Calculated properties

Formula; Symmetry; System; Method; Remark; ¹⁷⁷Hf Fermi contact hyperfine interaction [MHz]; ¹⁷⁷Hf dipolar HFC A_dip (A∥ = A_iso + 2A_dip) [MHz]
monoclinic hafnium(IV) oxide; -; point defect Co_i, charge +3, spin 1, about Ci symmetry, nucleus: Hf with 7 O at 2.03 to 2.24 Å, 3.0 Å from the atom with the most spin, mean of 2 alike; r2SCAN on HSE06 geometries; "hardly checked against measurements for such a metal; the isotropic part lacks core polarization"; 7.48; 0.75
ordered Hf0.5Zr0.5O2; Pc, No. 7; V_O–V_O center, polar orthorhombic phase, Hf and Zr in alternate (001) planes, charge -1, spin 1/2, on the O site with 2 Hf and 2 Zr at a mean 2.19 Å and the O site with 2 Hf and 2 Zr at a mean 2.19 Å, about C1 symmetry, nucleus: Hf with 6 O at 2.04 to 2.23 Å, 3.86 Å from the atom with the most spin; r2SCAN on HSE06 geometries; "hardly checked against measurements for such a metal; this charge is never the stable one; the isotropic part lacks core polarization"; 57.9; 4.33
hafnon (hafnium(IV) silicate); -; V_O–V_O center, charge +1, spin 1/2, about C2v symmetry, nucleus: Hf with 6 O at 2.09 to 2.21 Å, 2.93 Å from the atom with the most spin; DFT-HSE06; "hardly checked against measurements for such a metal; the orbital term is left out, and may be large; the isotropic part lacks core polarization"; -31.5; 3.10